DFT results

* SiH2I adsorbed on Co/Si-terminated CoSi(100) precovered with 2.6 acac per nm², 1.56 nm² cell, acac: acetylacetonate: rev-vdW-DF2 Si-I bond length of the adsorbed species 2.82 Å